Calculated properties

1. nickel atom replacing tungsten next to a missing sulfur atom in a free-standing 2H-WS2 monolayer: r2SCAN+rVV10 (remark: not checked against measurements) complex binding energy for neutral defects (positive = bound) 1.79 eV